With r2SCAN-D4/SMD//B3LYP-D4, we obtain for the reaction HF + Ge(GeH₃)(OGeH₃)₃ → GeF(OGeH₃)₃ + GeH₄ in aqueous solution (1 molar in pure water, molecules treated as undissociated, explicit solvent omitted) (remark: checked against only a few measurements; the continuum hydrates HF too weakly) a Δ_rG(25 °C) of -41.0 kJ mol⁻¹.
With PBE0-D3(BJ)/SMD//B3LYP-D4, we obtain for the aqueous reaction C6H16Si4 (SMILES C1[SiH]2C[SiH]3C[SiH]1C[SiH](C2)C3) + HF → C6H17FSi4 (SMILES C[SiH]1C[SiH]2C[SiH](F)C[SiH](C1)C2) (1 molar in pure water, molecules treated as undissociated, explicit solvent omitted) (remark: checked against only a few measurements; the continuum hydrates HF too weakly) a Δ_rG(25 °C) of -89.2 kJ mol⁻¹.
With DLPNO-CCSD(T)/CBS//B3LYP-D4 plus ωB97M-V/SMD solvation, we obtain for the reaction H₃PO₄ + Ge(OH)(OGeOH) → P(O)(OH)₂(OGeOH) + Ge(OH)₂ in aqueous solution (1 molar in pure water, molecules treated as undissociated, explicit solvent omitted) (remark: checked against only a few measurements) a Δ_rG(25 °C) of -14.1 kJ mol⁻¹.
With ωB97M-V/C-PCM//B3LYP-D4, we obtain for the reaction HF + GeF(OH)(SiH₃)₂ → GeF₂(OH)(SiH₃) + SiH₄ in aqueous solution (1 molar in pure water, molecules treated as undissociated, explicit solvent omitted) (remark: checked against only a few measurements) a Δ_rG(25 °C) of -67.2 kJ mol⁻¹.
Calculations on the aqueous reaction C2H12O4Si4 (SMILES C[Si]1(C)O[SiH2]O[SiH2]O[SiH2]O1) + H2O → Si(OH)(CH3)2(OSiH2OSiH2OSiH2OH) (1 molar in pure water, molecules treated as undissociated, explicit solvent omitted) with LC-ωPBE-D3(BJ)/SMD//B3LYP-D4 (remark: checked against only a few measurements) yield a Δ_rG(25 °C) of 30.0 kJ mol⁻¹.
With r2SCAN-D4/SMD//B3LYP-D4, we obtain for the aqueous reaction H10F2N4Si4 (SMILES F[Si]1(F)N[SiH2]N[SiH2]N[SiH2]N1) + H3PO4 → SiF2(OP(O)(OH)2)(NHSiH2NHSiH2NHSiH2NH2) (undissociated molecules at 1 mol/L in pure water, no explicit solvent) (remark: checked against only a few measurements) a Δ_rG(25 °C) of -45.7 kJ mol⁻¹.
Calculations on the reaction HBr + Zn(OH)(SH)(H₂O)₂ → H₂S + ZnBr(OH)(H₂O)₂ in aqueous solution (1 molar in pure water, molecules treated as undissociated, explicit solvent omitted) with ωB97M-V/C-PCM//B3LYP-D4 (remark: checked against only a few measurements) yield a Δ_rG(25 °C) of -70.4 kJ mol⁻¹.
Calculations on the aqueous reaction SiH2(CH3)2 + HF → SiHF(CH3)2 + H2 (undissociated molecules at 1 mol/L in pure water, no explicit solvent) with LC-ωPBE-D3(BJ)/SMD//B3LYP-D4 (remark: checked against only a few measurements; the continuum hydrates HF too weakly) yield a Δ_rG(25 °C) of -108.5 kJ mol⁻¹.
With r2SCAN-D4/SMD//B3LYP-D4, we obtain for the aqueous reaction HOCl + GeH(SiH3)3 → HCl + GeH(SiH3)2(OSiH3) (undissociated molecules at 1 mol/L in pure water, no explicit solvent) (remark: checked against only a few measurements) a Δ_rG(25 °C) of -318.6 kJ mol⁻¹.
Calculations on H₂O + Al(OH)₂(NHAlCl₂(H₂O))(H₂O) → Al(OH)₂(NH₂)(H₂O) + AlCl₂(OH)(H₂O) in aqueous solution (1 molar in pure water, molecules treated as undissociated, explicit solvent omitted) with ωB97M-V/SMD//B3LYP-D4 (remark: checked against only a few measurements) yield a Δ_rG(25 °C) of -27.9 kJ mol⁻¹ and an electronic reaction energy of -2.8 kJ mol⁻¹.
With ωB97M-V/SMD//B3LYP-D4, we obtain for the reaction S(O)₂(OH)(OOH) + GeH(SiH₃)₃ → H₂SO₄ + Ge(OH)(SiH₃)₃ in aqueous solution (1 molar in pure water, molecules treated as undissociated, explicit solvent omitted) (remark: checked against only a few measurements) a Δ_rG(25 °C) of -362.5 kJ mol⁻¹ and an electronic reaction energy of -368.4 kJ mol⁻¹.
Calculations on the reaction NH₂OH + GeH₂(OH)(GeH₃) → GeH₂(OH)(ONH₂) + GeH₄ in aqueous solution (1 molar in pure water, molecules treated as undissociated, explicit solvent omitted) with LC-ωPBE-D3(BJ)/SMD//B3LYP-D4 (remark: checked against only a few measurements) yield a Δ_rG(25 °C) of -5.7 kJ mol⁻¹.
With r2SCAN-D4/SMD//B3LYP-D4, we obtain for the reaction CH₃C(O)OOH + SiF₃(SiH₂PH₂) → CH₃COOH + SiF₃(OSiH₂PH₂) in aqueous solution (1 molar in pure water, molecules treated as undissociated, explicit solvent omitted) (remark: checked against only a few measurements) a Δ_rG(25 °C) of -522.6 kJ mol⁻¹.
Calculations on the aqueous reaction CH3C(O)OOH + H16GeO2Si9 (SMILES O[Si]1(O)[SiH]2[SiH2][SiH]3[SiH2][SiH]([SiH2]2)[SiH2][GeH]1[SiH2]3) → CH3COOH + H16GeO3Si9 (SMILES O[Si]1(O)[O][GeH]2[SiH2][SiH]3[SiH2][SiH]([SiH2][SiH]1[SiH2]3)[SiH2]2) (undissociated molecules at 1 mol/L in pure water, no explicit solvent) with ωB97M-V/C-PCM//B3LYP-D4 (remark: checked against only a few measurements) yield a Δ_rG(25 °C) of -446.3 kJ mol⁻¹.
With ωB97M-V/SMD//B3LYP-D4, we obtain for the aqueous reaction HOCl + H16OSi10 (SMILES O[SiH]1[SiH]2[SiH2][SiH]3[SiH2][SiH]([SiH2]2)[SiH2][SiH]1[SiH2]3) → HCl + H16O2Si10 (SMILES O[SiH]1O[SiH]2[SiH2][SiH]3[SiH2][SiH]([SiH2]2)[SiH2][SiH]1[SiH2]3) (1 molar in pure water, molecules treated as undissociated, explicit solvent omitted) (remark: checked against only a few measurements) a Δ_rG(25 °C) of -414.4 kJ mol⁻¹ and an electronic reaction energy of -420.7 kJ mol⁻¹.
With r2SCAN-D4/SMD//B3LYP-D4, we obtain for the aqueous reaction HOOCCOOH + Ge(OH)3(OSiH3) → Ge(OH)3(OC(O)(C(O)(OH))) + SiH3(OH) (1 molar in pure water, molecules treated as undissociated, explicit solvent omitted) (remark: checked against only a few measurements) a Δ_rG(25 °C) of 9.8 kJ mol⁻¹.
Calculations on the aqueous-phase reaction between HF and Si(OH)₃(Si(SiH₃)₃) producing SiF(OH)₃ and SiH(SiH₃)₃ (1 molar in pure water, molecules treated as undissociated, explicit solvent omitted) with ωB97M-V/C-PCM//B3LYP-D4 (remark: checked against only a few measurements) yield a Δ_rG(25 °C) of -149.0 kJ mol⁻¹.
Calculations on the aqueous reaction SiH(NH2)2(SiH3) + H2O2 → SiH(NH2)2(OSiH3) + H2O (undissociated molecules at 1 mol/L in pure water, no explicit solvent) with r2SCAN-D4/SMD//B3LYP-D4 (remark: checked against only a few measurements) yield a Δ_rG(25 °C) of -534.2 kJ mol⁻¹.
With PBE0-D3(BJ)/SMD//B3LYP-D4, we obtain for the aqueous-phase reaction between HF and SiF₃(Si(GeH₃)(SiH₃)₂) producing SiF₄ and SiH(GeH₃)(SiH₃)₂ (1 molar in pure water, molecules treated as undissociated, explicit solvent omitted) (remark: checked against only a few measurements; the continuum hydrates HF too weakly) a Δ_rG(25 °C) of -97.9 kJ mol⁻¹.
With ωB97M-V/C-PCM//B3LYP-D4, we obtain for the aqueous reaction H2O + Si(OH)3(Si(OH)3) → SiH(OH)3 + Si(OH)4 (1 molar in pure water, molecules treated as undissociated, explicit solvent omitted) (remark: checked against only a few measurements) a Δ_rG(25 °C) of -147.3 kJ mol⁻¹.
Calculations on the aqueous reaction H2O2 + Si(OH)3(SiH(SiH3)2) → H2O + Si(OH)3(OSiH(SiH3)2) (undissociated molecules at 1 mol/L in pure water, no explicit solvent) with PBE0-D3(BJ)/SMD//B3LYP-D4 (remark: checked against only a few measurements) yield a Δ_rG(25 °C) of -494.8 kJ mol⁻¹.
With ωB97M-V/C-PCM//B3LYP-D4, we obtain for the aqueous reaction S(O)2(OH)(OOH) + H16Si10 (SMILES [SiH2]1[SiH]2[SiH2][SiH]3[SiH2][SiH]1[SiH2][SiH]([SiH2]2)[SiH2]3) → H2SO4 + H16OSi10 (SMILES O[SiH]1[SiH]2[SiH2][SiH]3[SiH2][SiH]([SiH2]2)[SiH2][SiH]1[SiH2]3) (1 molar in pure water, molecules treated as undissociated, explicit solvent omitted) (remark: checked against only a few measurements) a Δ_rG(25 °C) of -420.4 kJ mol⁻¹.
With ωB97M-V/C-PCM//B3LYP-D4, we obtain for the reaction HCl + Ge(OH)(GeH₃)₂(OGeH₃) → GeH₃(OH) + GeCl(OH)(GeH₃)₂ in aqueous solution (1 molar in pure water, molecules treated as undissociated, explicit solvent omitted) (remark: checked against only a few measurements) a Δ_rG(25 °C) of -45.6 kJ mol⁻¹.
With DLPNO-CCSD(T)/CBS//B3LYP-D4 plus ωB97M-V/SMD solvation, we obtain for the aqueous reaction S(O)2(OH)(OOH) + GeH2(OH)(SiH3) → H2SO4 + GeH2(OH)(OSiH3) (undissociated molecules at 1 mol/L in pure water, no explicit solvent) (remark: checked against only a few measurements) a Δ_rG(25 °C) of -478.9 kJ mol⁻¹.
With LC-ωPBE-D3(BJ)/SMD//B3LYP-D4, we obtain for the aqueous reaction H2O + C6H16OSi4 (SMILES O[Si]12C[SiH]3C[SiH](C[SiH](C3)C1)C2) → C6H18O2Si4 (SMILES C[SiH]1C[SiH]2C[SiH](C1)C[Si](O)(O)C2) (1 molar in pure water, molecules treated as undissociated, explicit solvent omitted) (remark: checked against only a few measurements) a Δ_rG(25 °C) of -53.0 kJ mol⁻¹.
Calculations on the aqueous reaction HOCl + H16OSi10 (SMILES O[Si]12[SiH2][SiH]3[SiH2][SiH]([SiH2][SiH]([SiH2]3)[SiH2]1)[SiH2]2) → HCl + H16O2Si10 (SMILES O[Si]12O[SiH2][SiH]3[SiH2][SiH]([SiH2][SiH]([SiH2]3)[SiH2]1)[SiH2]2) (undissociated molecules at 1 mol/L in pure water, no explicit solvent) with PBE0-D3(BJ)/SMD//B3LYP-D4 (remark: checked against only a few measurements) yield a Δ_rG(25 °C) of -389.1 kJ mol⁻¹.
Calculations on the reaction HF + Zn(OH)(TeH)(H₂O)₂ → ZnF(OH)(H₂O)₂ + TeH₂ in aqueous solution (1 molar in pure water, molecules treated as undissociated, explicit solvent omitted) with LC-ωPBE-D3(BJ)/SMD//B3LYP-D4 (remark: checked against only a few measurements; the continuum hydrates HF too weakly) yield a Δ_rG(25 °C) of 17.6 kJ mol⁻¹.
Calculations on the reaction H₂O₂ + Se(GeH₃)(GeH₂OH) → H₂O + Se(GeH₃)(OGeH₂OH) in aqueous solution (1 molar in pure water, molecules treated as undissociated, explicit solvent omitted) with r2SCAN-D4/SMD//B3LYP-D4 (remark: checked against only a few measurements) yield a Δ_rG(25 °C) of -182.5 kJ mol⁻¹.
Calculations on the aqueous reaction H2O + In(OH)2(OInCl2(H2O))(H2O) → InCl2(OH)(H2O) + In(OH)3(H2O) (undissociated molecules at 1 mol/L in pure water, no explicit solvent) with DLPNO-CCSD(T)/CBS//B3LYP-D4 plus ωB97M-V/SMD solvation (remark: checked against only a few measurements) yield a Δ_rG(25 °C) of 41.1 kJ mol⁻¹.
Calculations on the reaction H₂O₂ + SiH₂(OH)(GeH₃) → H₂O + SiH(OH)₂(GeH₃) in aqueous solution (1 molar in pure water, molecules treated as undissociated, explicit solvent omitted) with PBE0-D3(BJ)/SMD//B3LYP-D4 (remark: checked against only a few measurements) yield a Δ_rG(25 °C) of -431.0 kJ mol⁻¹.
Calculations on the reaction Si(OH)₂(CH₃)(OSiH₃) + S(O)₂(OH)(OOH) → Si(OH)₂(OCH₃)(OSiH₃) + H₂SO₄ in aqueous solution (1 molar in pure water, molecules treated as undissociated, explicit solvent omitted) with ωB97M-V/SMD//B3LYP-D4 (remark: checked against only a few measurements) yield a Δ_rG(25 °C) of -349.0 kJ mol⁻¹ and an electronic reaction energy of -355.1 kJ mol⁻¹.
Calculations on the aqueous reaction H14N6Si4 (SMILES N[Si]1(N)N[SiH2]N[SiH2]N[SiH2]N1) + H3PO4 → Si(NH2)2(OP(O)(OH)2)(NHSiH2NHSiH2NHSiH2NH2) (1 molar in pure water, molecules treated as undissociated, explicit solvent omitted) with ωB97M-V/SMD//B3LYP-D4 (remark: checked against only a few measurements) yield a Δ_rG(25 °C) of -50.1 kJ mol⁻¹ and an electronic reaction energy of -121.8 kJ mol⁻¹.